Calculated properties

[r2SCAN+rVV10] AuAsP2O7 (space group C2) (remark: doubtful: it includes the strain energy of another functional's geometry): heat of formation = -1.7 eV/atom
[PET-MAD-S 1.6 (machine-learned potential)] Hf2Ti3NbN6 (space group C2/m), +1% biaxial strain in the (001) plane: atomic volume = 11 Å^3/atom